Simulation summary

We ran binary-encounter-Bethe (BEB) theory on G0W0 levels//ωB97X-D3(BJ) on gaseous WO2(OH)(OtBu) (name: (tert-butoxo)(hydroxo)dioxotungsten) (remark: not checked against measurements) and found that its total electron impact ionisation cross-section at 12 eV is 0.191 Å², its total electron impact ionisation cross-section at 15 eV is 1.88 Å², its total electron impact ionisation cross-section at 20 eV is 6.55 Å², its total electron impact ionisation cross-section at 30 eV is 13.6 Å², its total electron impact ionisation cross-section at 50 eV is 20.1 Å² and its total electron impact ionisation cross-section at 70 eV is 21.9 Å².